Calculated properties

Calculations on the MnNb₈ (110) surface (space group I4/mmm) with r2SCAN yield a ΔE_H* (r2SCAN) of -1.06 eV, a ΔE_O* (r2SCAN) of -2.71 eV and a hydrogen adsorption energy minus oxygen adsorption energy with the r2SCAN meta-GGA functional of 1.65 eV. With HSE06, we obtain for LaNb8O14 (space group Pbam) a computed band-gap energy of 0.0 eV.